Calculated properties

We ran DFT (r2SCAN) on AlN3PSb3 (space group P3m1, no. 156) and found that its lowest optical phonon at the zone centre (negative if imaginary) is 41.84 cm⁻¹. When AlHI (space group Immm, no. 71) is calculated with DFT (PBEsol), the lowest optical phonon at the zone centre (negative if imaginary) is -194.8 cm⁻¹. When Ni7Ag (space group Fm-3m) is calculated with MACE-MPA-0 (machine-learned potential), the lowest optical phonon at the zone centre (negative if imaginary) is 97.84 cm⁻¹. When LuMg3 (space group Fm-3m, no. 225) is calculated with DFT (r2SCAN), the lowest optical phonon at the zone centre (negative if imaginary) is 162.0 cm⁻¹.